regular Si-Si bond with added H and Cl near the interface of nitrided SiO2 on Si(001), distance from interface 1 into the Si: 1.2 Å; HISS (remark: one site in one model; not checked against measurements); binding energy (positive if bound) relative to a free H atom and a free Cl atom (charge 0 before and after): 4.50 eV; binding energy (positive if bound) relative to a free H atom and a free Cl atom (Fermi level at the VBM of Si): 4.50 eV; binding energy (positive if bound) relative to a free H atom and a free Cl atom (Fermi level at mid-gap of Si): 4.50 eV; binding energy (positive if bound) relative to a free H atom and a free Cl atom (Fermi level at the CBM of Si): 4.50 eV